r²SCAN gives the Frank partial of interstitial type in BP (F-43m) (Burgers vector 1/3⟨111⟩, line along ⟨110⟩, fault plane (111), core structure: 5/7 ring, with every atom fourfold, dipole array with cores 16 Å apart) (remark: not checked against measurements; the cell has little or no gap, so it may not be converged) a shortest B-P bond (at the P core) of 1.86 Å, a longest B-P bond (at the P core) of 2.24 Å, a shortest P-P bond (at the P core) of 2.14 Å and a longest P-P bond (at the P core) of 2.35 Å.